Computed values

Al3AuCa3Ge2 in P31m, no. 157, neutral V_Ca center, 27-atom cell | v2-sregTM | near-Fermi-level density of states (DOS, window half-width ≈ 0.4 eV) 0.296 states/eV per atom
Sn2Zn3Au2 in P63/mmc, no. 194, Cu_Au center (11-fold site), 1 in 12 | HSE | near-Fermi-level density of states (DOS, window half-width ≈ 0.4 eV) 0.293 states/eV per atom
Ga2Al2P3As in P3m1, neutral Al vacancy (next to 4 P), 32-atom cell, from the pure elements | LDA (remark: doubtful: it includes the strain energy of another functional's geometry) | E_form 4.84 eV
AlRuCrHf(110) slab in F-43m, no. 216, 19.8 Å film | r²SCAN | surface formation energy 2.42 J/m²
Ga7P4As3 in Imm2, no. 44, Al_Ga center (next to 3 As and 1 P), 1 in 14 | HISS | computed largest spacing between adjacent energy levels near the Fermi level 2.205 eV | computed energy of the lowest unoccupied state relative to the highest occupied state 2.205 eV
GaMg2 in P-62c, no. 190, Sn_Mg center (13-fold site), 2.78% Sn | r²SCAN | near-Fermi-level density of states (DOS, window half-width ≈ 0.4 eV) 0.324 states/eV per atom
YIrGa in Pnma, (001) surface, 11.5 Å film | r²SCAN | surface formation energy 1.58 J/m²
Cd3S2Se(010) slab in Cc, no. 9, 3.6 Å film | PET-MAD-S 1.6 (machine-learned potential) | surface formation energy 0.32 J/m²
La5Sn3Cl in P63/mcm, Br substituting for Cl, 1 in 4 | r²SCAN | near-Fermi-level density of states (DOS, window half-width ≈ 0.4 eV) 0.750 states/eV per atom
Au2RhBa5 in Pbam, no. 55 | r2SCAN+SOC (remark: doubtful: it includes the strain energy of another functional's geometry) | E_f -0.51 eV/atom
AlPd6Ta in P4/mmm, no. 123, neutral O_i center, 32-atom cell | r²SCAN | near-Fermi-level density of states (DOS, window half-width ≈ 0.4 eV) 0.272 states/eV per atom
Rh5Sc2B2Si in P4/mbm, no. 127, Bi_Si center, 1 in 4 | PET-MAD-S 1.6 (machine-learned potential) | energy of substitution 2.23 eV